Task: estimate the r2SCAN result for sodium cadmium sulfide (Na2CdS2) in P-1, no. 2.
Answer: cell volume per atom 23 Å³ per atom

Q: What does r²SCAN+U give for FeF2 in P2/m?
A: The theoretical density is 4.22 g/cm³ and the signed distance to the hull of all other phases (positive above) is 52 meV per atom.
In the lab, FeF2 (rutile, P42/mnm) shows a density of 4.28 g/cm³.

Task: estimate the PBE result for lithium scandium silicide (LiSc4Si3) in P-31m, no. 162.
Answer: cell volume per atom 19 Å³ per atom

Q: What does r2SCAN give for potassium tin chloride (KSn2Cl5) in I4/mcm, no. 140?
A: The formation energy per atom is -1.4 eV per atom.

Q: What does r2SCAN give for titanium nickel aluminum silicide (Ti2NiAl4Si2) in I4/mmm, no. 139?
A: The formation energy per atom is -0.4 eV per atom.

Q: What does PBEsol give for LaBO3 in Pnma?
A: The formation energy per atom is -3.1 eV per atom.

Q: What does HSE06 give for LiAl(CN2)2 in C2/m?
A: The calculated min. direct gap is 5.13 eV and the theoretical density is 2.41 g/cm³.

Q: What does PBE give for tungsten osmium germanide (WOsGe) in F-43m, no. 216?
A: The magnetic moment is 0.0 μB per atom.